Calculated properties

Task: estimate the PBEsol+D3(BJ) result for Sr3SSe2 [P-3m1] (at 1 GPa).
Answer: calculated smallest direct gap 2.514 eV